monoclinic Pb$_3$Ge$_5$Se$_2$Te$_6$ (space group Cm, #8), ε_[100] = -1%, uniaxial by DFT-PBEsol (remark: doubtful: the gap is so narrow that the bands may be inverted) => electron effective mass 0.18 electron masses